crystal  symmetry  case  method  magnetic moment [μB/atom]
Mn2Al3Ga3  C222  +2.4% biaxial strain in the (001) plane  PBEsol  0.48